DFT results

formula, case, functional, remark, NQCC C_Q for Ga-71 [MHz]
underdense amorphous InGaZnO4 of density 5.53 g/cm³, "Ga atom (bonded to 4 O at 1.82 to 1.93 Å), non-defective cell, melt-quench realization 1", LAK on r2SCAN geometries, such values missed their lab check; a learned potential made the glass, 18.4